PBEsol gives rhombohedral Sr5Al5Si3H2 (R3m) an E_f of -0.37 eV atom⁻¹. optB86b-vdW predicts that rhombohedral Zr2PCl2 (R-3m) has an E_f of -1.68 eV atom⁻¹. r2SCAN+rVV10 gives Cs2AgNbTe4 (Fddd) an E_f of -0.82 eV atom⁻¹. r2SCAN gives orthorhombic LaAcO2Te (Cmmm) an E_f of -3.29 eV atom⁻¹. r2SCAN predicts that orthorhombic NiPdZn2 (Pmmm) has an E_f of -0.41 eV atom⁻¹. r2SCAN gives triclinic VH2BO5 (P-1) an E_f of -1.98 eV atom⁻¹. rev-vdW-DF2 gives monoclinic Tl4NbMoS4 (Pm) an E_f of -0.67 eV atom⁻¹. r2SCAN+rVV10 gives monoclinic RbGeH3 (rubidium germyl) (Cm) an E_f of -0.18 eV atom⁻¹.